Simulation summary

compound & symmetry & method & average distance between Al and its 10 nearest neighbours [Å] & average distance between In and its 10 nearest neighbours [Å] \\
\hline
Ni2Cu3AlIn4 & Cm & r2SCAN & 2.736 & 2.806 \\